{"compound": "C2(ads) on TaSi2(10-12) with Si termination", "method": "rev-vdW-DF2", "d(C_ads–Si_surf), shortest [angstrom]": 1.93, "d(C_ads–Ta_surf), shortest [angstrom]": 2.21, "r(C–C) within the adsorbate [angstrom]": 1.46}
{"compound": "V2N", "space_group": "P-31m, no. 162", "method": "DFT-r2SCAN", "mean Bader charge on vanadium [e]": 0.87, "mean Bader charge on nitrogen [e]": -1.75}
{"compound": "amorphous In-Ga-Zn oxide (In:Ga:Zn = 1:1:4)", "system": "Zn atom (with a share of the trapped electrons; neighbours O at 1.96, 1.99 and 2.04 Å; nearest metal Zn at 2.48 Å; 2.11 Å from the defect) at an O vacancy holding one H (charge -1; as H on metal; the missing O was bonded to 1 In, 1 Ga and 2 Zn; nearest metals Zn at 1.6 Å, In at 1.6 Å, Zn at 2.1 Å, Zn at 2.4 Å and Ga at 2.9 Å)", "method": "DFT-r2SCAN", "remark": "not checked against measurements; a learned potential made the glass; it may ionize in a larger cell; metals trap two of the electrons, and in HSE06 such forms are almost never as stable as charge +1; without the cell's charged background, about 0.2 eV higher per unit of positive charge; with the core hole its sign may differ", "Zn 1s binding energy shift without final-state effects, relative to the Zn average in the defect-free film [eV]": 0.64, "defect-induced initial-state shift in the Zn 1s binding energy of the same atom [eV]": 0.82}
{"compound": "the gas-phase dissociative electron attachment e⁻ + SiF4(NHMe2) → SiF3(NHMe2) + F⁻", "method": "r2SCAN-D4//ωB97X-D3(BJ)", "remark": "not checked against measurements", "thermochemical threshold at 0 K [eV]": 3.35}